DFT results

amorphous In-Ga oxide (In:Ga = 1:5), O vacancy holding two H (charge +1; as H2; the missing O was bonded to 3 Ga; nearest metals Ga at 2.2 Å, Ga at 2.2 Å, Ga at 2.5 Å, In at 3.5 Å and Ga at 3.7 Å) | DFT-r2SCAN (remark: not checked against measurements; a learned potential made the glass; it may ionize in a larger cell; this form is never the stable one in HSE06) | standard deviation of the complete electron paramagnetic resonance line shape from hyperfine coupling to indium, gallium and hydrogen nuclei 64.1 mT | overall ESR hyperfine broadening from In, Ga and H nuclei (standard deviation σ, single dominant nucleus excluded) 39.1 mT | spin PR (fraction of the ~180-atom supercell) 0.056
amorphous Ga-Zn oxide (Ga:Zn = 1:2), O vacancy (charge +1; the missing O was bonded to 2 Ga and 1 Zn; nearest metals Ga at 1.7 Å, Zn at 1.9 Å, Zn at 2.5 Å, Ga at 3.2 Å and Zn at 3.6 Å) | DFT-r2SCAN (remark: not checked against measurements; a learned potential made the glass; this form is never the stable one in HSE06) | standard deviation of the complete electron paramagnetic resonance line shape from hyperfine coupling to indium, gallium and hydrogen nuclei 54.2 mT | overall ESR hyperfine broadening from In, Ga and H nuclei (standard deviation σ, single dominant nucleus excluded) 1.7 mT | spin PR (fraction of the ~160-atom supercell) 0.054
amorphous In-Ga-Zn oxide (In:Ga:Zn = 2:3:1), O vacancy (charge +1; the missing O was bonded to 1 In and 2 Ga; nearest metals Ga at 1.8 Å, Ga at 2.0 Å, In at 2.3 Å, Ga at 3.4 Å and Zn at 3.6 Å) | HSE06 on r2SCAN geometries (remark: not checked against measurements; a learned potential made the glass; this form is never the stable one in HSE06) | standard deviation of the complete electron paramagnetic resonance line shape from hyperfine coupling to indium, gallium and hydrogen nuclei 81.0 mT | overall ESR hyperfine broadening from In, Ga and H nuclei (standard deviation σ, single dominant nucleus excluded) 19.3 mT | spin PR (fraction of the ~170-atom supercell) 0.036
amorphous InGaZnO4 (a-InGaZnO4), interstitial H (charge 0; as H on metal; nearest metals Zn at 1.7 Å, Zn at 2.0 Å, Ga at 2.7 Å, Zn at 2.9 Å and In at 3.2 Å) | HSE06 on r2SCAN geometries (remark: not checked against measurements; a learned potential made the glass; this form is never the stable one in HSE06) | standard deviation of the complete electron paramagnetic resonance line shape from hyperfine coupling to indium, gallium and hydrogen nuclei 17.9 mT | overall ESR hyperfine broadening from In, Ga and H nuclei (standard deviation σ, single dominant nucleus excluded) 4.4 mT | spin PR (fraction of the ~170-atom supercell) 0.032
In-Ga-Zn oxide (amorphous, 1:2:1 metal atomic ratio), O vacancy (charge +1; the missing O was bonded to 2 In and 1 Ga; nearest metals Ga at 1.9 Å, In at 2.2 Å, In at 2.3 Å, Zn at 2.9 Å and In at 3.7 Å) | HSE06 on r2SCAN geometries (remark: not checked against measurements; a learned potential made the glass; this form is never the stable one in HSE06) | standard deviation of the complete electron paramagnetic resonance line shape from hyperfine coupling to indium, gallium and hydrogen nuclei 86.0 mT | overall ESR hyperfine broadening from In, Ga and H nuclei (standard deviation σ, single dominant nucleus excluded) 56.5 mT | spin PR (fraction of the ~170-atom supercell) 0.044
In-Ga-Zn oxide (amorphous, 1:3:2 metal atomic ratio), O vacancy holding one H (charge 0; as H on metal; the missing O was bonded to 1 In, 1 Ga and 1 Zn; nearest metals Zn at 1.8 Å, Ga at 1.8 Å, In at 2.5 Å, Ga at 3.1 Å and Zn at 3.2 Å) | LAK on r2SCAN geometries (remark: not checked against measurements; a learned potential made the glass; this form is never the stable one in HSE06) | standard deviation of the complete electron paramagnetic resonance line shape from hyperfine coupling to indium, gallium and hydrogen nuclei 118.5 mT | overall ESR hyperfine broadening from In, Ga and H nuclei (standard deviation σ, single dominant nucleus excluded) 12.0 mT | spin PR (fraction of the ~170-atom supercell) 0.031
In-Ga-Zn oxide (amorphous, 1:1:2 metal atomic ratio), O vacancy (charge +1; the missing O was bonded to 2 Ga and 1 Zn; nearest metals Ga at 1.6 Å, Ga at 2.0 Å, Zn at 2.3 Å, Zn at 3.5 Å and Ga at 3.6 Å) | HSE06 on r2SCAN geometries (remark: not checked against measurements; a learned potential made the glass; this form is never the stable one in HSE06) | standard deviation of the complete electron paramagnetic resonance line shape from hyperfine coupling to indium, gallium and hydrogen nuclei 73.8 mT | overall ESR hyperfine broadening from In, Ga and H nuclei (standard deviation σ, single dominant nucleus excluded) 9.8 mT | spin PR (fraction of the ~160-atom supercell) 0.040
a-InZnO (In:Zn = 1:1), O vacancy holding one H (charge 0; as H on metal; the missing O was bonded to 2 In and 2 Zn; nearest metals In at 2.0 Å, Zn at 2.1 Å, In at 2.2 Å, Zn at 2.3 Å and Zn at 3.0 Å) | LAK on r2SCAN geometries (remark: not checked against measurements; a learned potential made the glass; it may ionize in a larger cell; this form is never the stable one in HSE06) | standard deviation of the complete electron paramagnetic resonance line shape from hyperfine coupling to indium, gallium and hydrogen nuclei 196.5 mT | overall ESR hyperfine broadening from In, Ga and H nuclei (standard deviation σ, single dominant nucleus excluded) 14.0 mT | spin PR (fraction of the ~160-atom supercell) 0.063
amorphous In-Ga-Zn oxide (In:Ga:Zn = 5:1:6), O vacancy (charge +1; the missing O was bonded to 1 In and 3 Zn; nearest metals In at 2.0 Å, Zn at 2.4 Å, Zn at 2.5 Å, Zn at 2.7 Å and Zn at 3.7 Å) | HSE06 on r2SCAN geometries (remark: not checked against measurements; a learned potential made the glass; this form is never the stable one in HSE06) | standard deviation of the complete electron paramagnetic resonance line shape from hyperfine coupling to indium, gallium and hydrogen nuclei 489.1 mT | overall ESR hyperfine broadening from In, Ga and H nuclei (standard deviation σ, single dominant nucleus excluded) 12.0 mT | spin PR (fraction of the ~160-atom supercell) 0.026
a-GaZnO (Ga:Zn = 5:1), O vacancy (charge +1; the missing O was bonded to 2 Ga and 2 Zn; nearest metals Ga at 2.0 Å, Ga at 2.1 Å, Zn at 2.5 Å, Zn at 2.7 Å and Ga at 3.1 Å) | DFT-r2SCAN (remark: not checked against measurements; a learned potential made the glass; this form is never the stable one in HSE06) | standard deviation of the complete electron paramagnetic resonance line shape from hyperfine coupling to indium, gallium and hydrogen nuclei 155.9 mT | overall ESR hyperfine broadening from In, Ga and H nuclei (standard deviation σ, single dominant nucleus excluded) 9.5 mT | spin PR (fraction of the ~170-atom supercell) 0.029
a-GaZnO (Ga:Zn = 1:1), O vacancy holding one H (charge 0; as H on metal; the missing O was bonded to 2 Ga and 1 Zn; nearest metals Zn at 1.8 Å, Ga at 1.9 Å, Zn at 2.5 Å, Ga at 2.8 Å and Ga at 3.3 Å) | DFT-r2SCAN (remark: not checked against measurements; a learned potential made the glass; this form is never the stable one in HSE06) | standard deviation of the complete electron paramagnetic resonance line shape from hyperfine coupling to indium, gallium and hydrogen nuclei 104.8 mT | overall ESR hyperfine broadening from In, Ga and H nuclei (standard deviation σ, single dominant nucleus excluded) 1.8 mT | spin PR (fraction of the ~160-atom supercell) 0.033
a-GaZnO (Ga:Zn = 1:5), O vacancy holding one H (charge 0; as H on metal; the missing O was bonded to 4 Zn; nearest metals Zn at 1.7 Å, Zn at 2.1 Å, Zn at 2.2 Å, Zn at 2.7 Å and Ga at 3.2 Å) | DFT-r2SCAN (remark: not checked against measurements; a learned potential made the glass; it may ionize in a larger cell; this form is never the stable one in HSE06) | standard deviation of the complete electron paramagnetic resonance line shape from hyperfine coupling to indium, gallium and hydrogen nuclei 3.4 mT | overall ESR hyperfine broadening from In, Ga and H nuclei (standard deviation σ, single dominant nucleus excluded) 2.1 mT | spin PR (fraction of the ~150-atom supercell) 0.065
amorphous In-Zn oxide (In:Zn = 1:2), O vacancy (charge +1; the missing O was bonded to 1 In and 3 Zn; nearest metals Zn at 1.7 Å, In at 1.8 Å, Zn at 2.2 Å, Zn at 2.7 Å and In at 3.2 Å) | LAK on r2SCAN geometries (remark: not checked against measurements; a learned potential made the glass; it may ionize in a larger cell; this form is never the stable one in HSE06) | standard deviation of the complete electron paramagnetic resonance line shape from hyperfine coupling to indium, gallium and hydrogen nuclei 192.7 mT | overall ESR hyperfine broadening from In, Ga and H nuclei (standard deviation σ, single dominant nucleus excluded) 18.9 mT | spin PR (fraction of the ~160-atom supercell) 0.074
amorphous In-Ga-Zn oxide (In:Ga:Zn = 4:2:3), O vacancy (charge +1; the missing O was bonded to 2 In and 1 Zn; nearest metals In at 2.0 Å, Zn at 2.1 Å, In at 2.2 Å, Ga at 3.5 Å and In at 3.5 Å) | HSE06 on r2SCAN geometries (remark: not checked against measurements; a learned potential made the glass; it may ionize in a larger cell; this form is never the stable one in HSE06) | standard deviation of the complete electron paramagnetic resonance line shape from hyperfine coupling to indium, gallium and hydrogen nuclei 381.0 mT | overall ESR hyperfine broadening from In, Ga and H nuclei (standard deviation σ, single dominant nucleus excluded) 122.9 mT | spin PR (fraction of the ~170-atom supercell) 0.048
In-Ga-Zn oxide (amorphous, 1:3:6 metal atomic ratio), O vacancy (charge +1; the missing O was bonded to 1 Ga and 2 Zn; nearest metals Zn at 1.6 Å, Ga at 1.8 Å, Zn at 2.4 Å, Zn at 2.6 Å and Ga at 2.8 Å) | DFT-r2SCAN (remark: not checked against measurements; a learned potential made the glass; this form is never the stable one in HSE06) | standard deviation of the complete electron paramagnetic resonance line shape from hyperfine coupling to indium, gallium and hydrogen nuclei 66.9 mT | overall ESR hyperfine broadening from In, Ga and H nuclei (standard deviation σ, single dominant nucleus excluded) 4.2 mT | spin PR (fraction of the ~150-atom supercell) 0.048
amorphous In-Ga oxide (In:Ga = 1:2), O vacancy (charge +1; the missing O was bonded to 4 Ga; nearest metals Ga at 1.9 Å, Ga at 2.3 Å, Ga at 2.3 Å, Ga at 2.4 Å and Ga at 3.2 Å) | HSE06 on r2SCAN geometries (remark: not checked against measurements; a learned potential made the glass; this form is never the stable one in HSE06) | standard deviation of the complete electron paramagnetic resonance line shape from hyperfine coupling to indium, gallium and hydrogen nuclei 82.6 mT | overall ESR hyperfine broadening from In, Ga and H nuclei (standard deviation σ, single dominant nucleus excluded) 5.9 mT | spin PR (fraction of the ~180-atom supercell) 0.033